Computed values

compound; symmetry; system; functional; remark; result
delafossite silver aluminum oxide; R-3m; point defect Rh_{Al}, 1 in 13; PET-MAD-S 1.6+D3(BJ) (machine-learned potential); -; energy of substitution 6.06 eV
SrPbHf2O6; Imm2; neutral point defect V_{O} (site 1 of 3), 30-atom cell, from the pure elements; PBEsol; -; E_form 6.03 eV
Mg2ZrTiN4; P2/m; point defect Ta_{Zr}, 1 in 4; r2SCAN+SOC; -; "calculated maximum bandgap in the neighbourhood of the Fermi energy 0.918 eV; calculated E_LUMO − E_HOMO 0.000 eV"
Sc3C2Sb; P63/mmc; neutral point defect V_{Sc} (6-fold site), 36-atom cell, from the pure elements; PET-OMat-S (machine-learned potential); -; E_form 7.91 eV
Ti2TaMn (110); P4/mmm; 4.2 Å film; TM; doubtful: it includes the strain energy of another functional's geometry; surface energy 2.54 J/m²
Hg2Mg2BeSe3Te2; Cm; -; r2SCAN; -; "average nearest-neighbor distance around Be (CN = 4) 2.388 Å; average nearest-neighbor distance around Mg (CN = 4) 2.672 Å"
Sc7NiI12; R-3; neutral point defect V_{Sc} (10-fold site), 40-atom cell; HISS; -; "calculated E_LUMO − E_HOMO 1.184 eV; total spin moment m_s of the cell 1 μ_B; maximum site-projected spin moment 0.781 μ_B"
Hf2Zr3Sb3; P63/mcm; neutral Zr vacancy, 32-atom cell, from the pure elements; r2SCAN+D3(BJ)-ATM; -; E_form 1.18 eV
ScNiAlO4; Imma; neutral point defect V_{Ni}, 28-atom cell; DD-r2SCANH; not the ground state; "calculated maximum bandgap in the neighbourhood of the Fermi energy 1.308 eV; total spin moment m_s of the cell 4 μ_B; maximum site-projected spin moment 1.743 μ_B"
Rb2YScS4 (11-20); P-3m1; 7.8 Å film; r2SCAN; -; IP 4.63 eV
AuPS2; -; neutral point defect V_{P} in a sheet, 32-atom cell; PBEsol; doubtful; CBM depth below vacuum 5.26 eV
CoRh3As4P4; P1; -; HSE06; -; "50th-percentile optical transition energy 3.932 eV; ΔE_mix vs. P21/c RhAsP and P21/c CoAsP 15.71 meV per atom"
KGeVCl6 (11-20); P312; 6.5 Å film; HSE06; -; CBM depth below vacuum 4.01 eV
Tl3AsSe2S; Cm; -; TASK; doubtful; direction-averaged hole mass m_h (harmonic mean) 0.566 m0
Ti3Nb2Al2C3; R-3m; neutral Ti vacancy (6-fold site), 40-atom cell; PBEsol; -; mean density of states in a window of roughly ±0.4 eV centred on E_F 0.337 states/eV per atom
NbIr3; P63/mmc; (10-10) surface, 9.6 Å film; HSE06; -; calculated energy gap 0.00 eV